[r2SCAN meta-GGA] Ca2SnO4 (Pbam), at 3 GPa: longest Ca bond length in the first coordination shell = 2.750 Å, volume strain ε_V = -2.148 %